Calculated properties

HSE06 ΔSCF on r²SCAN geometries run on amorphous Ga-Zn oxide (Ga:Zn = 1:2), Zn atom (neighbours O at 1.93, 1.95 and 2.02 Å; H at 1.66 Å; nearest metal Zn at 2.92 Å; 1.66 Å from the defect) at an O vacancy holding one H (charge -1; as H on metal; the missing O was bonded to 1 Ga and 2 Zn; nearest metals Zn at 1.4 Å, Ga at 1.6 Å, Zn at 2.3 Å, Zn at 3.2 Å and Zn at 3.3 Å) (remark: not checked against measurements; a learned potential made the glass; metals trap two of the electrons, and in HSE06 such forms are almost never as stable as charge +1; without the cell's charged background, about 0.2 eV higher per unit of positive charge) finished: Zn 2p core-level shift (CLS) from the mean Zn binding energy in the pristine film = -0.16 eV
HSE06 ΔSCF on r²SCAN geometries run on non-crystalline In–Ga–Zn oxide with [In]:[Ga]:[Zn] = 1:2:1, Zn atom (neighbours O at 1.85, 1.88, 2.13 and 2.25 Å; nearest metal Ga at 3.03 Å; 2.21 Å from the defect) at an O vacancy (charge +2; the missing O was bonded to 2 Ga and 2 Zn; nearest metals Ga at 2.1 Å, Zn at 2.2 Å, Zn at 2.5 Å, Ga at 2.6 Å and Ga at 3.4 Å) (remark: not checked against measurements; a learned potential made the glass; without the cell's charged background, about 0.2 eV higher per unit of positive charge) finished: Zn 2p core-level shift (CLS) from the mean Zn binding energy in the pristine film = 0.66 eV
LAK ΔSCF on r²SCAN geometries run on a-GaZnO (Ga:Zn = 1:1), Zn atom (with a share of the trapped electrons; neighbours O at 1.99, 2.03 and 2.13 Å; nearest metal Zn at 2.63 Å; 1.54 Å from the defect) at an O vacancy (charge 0; the missing O was bonded to 1 Ga and 3 Zn; nearest metals Zn at 1.5 Å, Zn at 1.6 Å, Zn at 1.9 Å, Ga at 1.9 Å and Zn at 3.7 Å) (remark: not checked against measurements; a learned potential made the glass) finished: Zn 2p core-level shift (CLS) from the mean Zn binding energy in the pristine film = 0.46 eV
r²SCAN ΔSCF run on a-InZnO (In:Zn = 1:5), Zn atom (neighbours O at 1.87, 1.89 and 1.89 Å; nearest metal Zn at 2.86 Å; 2.53 Å from the defect) at an O vacancy (charge +2; the missing O was bonded to 1 In and 3 Zn; nearest metals Zn at 2.4 Å, Zn at 2.5 Å, Zn at 2.7 Å, Zn at 3.1 Å and In at 3.1 Å) (remark: not checked against measurements; a learned potential made the glass; includes a lasting rearrangement of the glass; without the cell's charged background, about 0.2 eV higher per unit of positive charge) finished: Zn 2p core-level shift (CLS) from the mean Zn binding energy in the pristine film = 0.87 eV
LAK ΔSCF on r²SCAN geometries run on non-crystalline In–Ga–Zn oxide with [In]:[Ga]:[Zn] = 1:3:6, Zn atom (neighbours O at 1.93, 1.93, 2.07 and 2.09 Å; nearest metal Zn at 2.71 Å; 3.06 Å from the defect) at interstitial H (charge +1; as a hydroxyl; nearest metals Zn at 2.5 Å, Ga at 2.7 Å, In at 2.8 Å, Zn at 3.0 Å and Zn at 3.1 Å) (remark: not checked against measurements; a learned potential made the glass; without the cell's charged background, about 0.2 eV higher per unit of positive charge) finished: Zn 2p core-level shift (CLS) from the mean Zn binding energy in the pristine film = 0.65 eV
r²SCAN ΔSCF run on a-GaZnO (Ga:Zn = 1:5), Zn atom (neighbours O at 1.86, 1.90 and 1.99 Å; nearest metal Zn at 2.85 Å; 2.22 Å from the defect) at an O vacancy (charge +2; the missing O was bonded to 1 Ga and 3 Zn; nearest metals Zn at 2.2 Å, Zn at 2.4 Å, Zn at 2.8 Å, Ga at 2.9 Å and Ga at 3.1 Å) (remark: not checked against measurements; a learned potential made the glass; includes a lasting rearrangement of the glass; without the cell's charged background, about 0.2 eV higher per unit of positive charge) finished: Zn 2p core-level shift (CLS) from the mean Zn binding energy in the pristine film = 1.36 eV
r²SCAN ΔSCF run on amorphous In-Ga-Zn oxide (In:Ga:Zn = 4:1:1), Zn atom (neighbours O at 1.87, 2.00, 2.04 and 2.15 Å; nearest metal In at 3.11 Å; 2.43 Å from the defect) at interstitial H (charge +1; as a hydroxyl; nearest metals Zn at 2.4 Å, Zn at 2.5 Å, In at 2.6 Å, Ga at 2.6 Å and Ga at 2.8 Å) (remark: not checked against measurements; a learned potential made the glass; without the cell's charged background, about 0.2 eV higher per unit of positive charge) finished: Zn 2p core-level shift (CLS) from the mean Zn binding energy in the pristine film = 0.30 eV
HSE06 ΔSCF on r²SCAN geometries run on amorphous In-Zn oxide (In:Zn = 2:1), Zn atom (neighbours O at 1.89, 1.89, 1.91 and 2.47 Å; nearest metal Zn at 3.02 Å), defect-free, quenched sample 3 (remark: not checked against measurements; a learned potential made the glass) finished: Zn 2p core-level shift (CLS) from the mean Zn binding energy in the pristine film = 0.54 eV
HSE06 ΔSCF on r²SCAN geometries run on zincblende SeZn, N_Se center, charge -1, atom: Zn with 1 N at 1.96 Å and 3 Se at 2.55 Å, 2.0 Å from the defect (remark: such values missed their lab check, which had only other elements) finished: Zn 2p BE shift vs. pristine crystal = -0.70 eV
HSE06 ΔSCF on r²SCAN geometries run on a-InZnO (In:Zn = 1:2), Zn atom (with a share of the trapped electrons; neighbours O at 1.96, 1.99 and 2.08 Å; nearest metal Zn at 2.44 Å; 1.65 Å from the defect) at an O vacancy (charge 0; the missing O was bonded to 3 Zn; nearest metals Zn at 1.5 Å, Zn at 1.7 Å, Zn at 1.7 Å, Zn at 2.9 Å and Zn at 3.2 Å) (remark: not checked against measurements; a learned potential made the glass) finished: Zn 2p core-level shift (CLS) from the mean Zn binding energy in the pristine film = 0.09 eV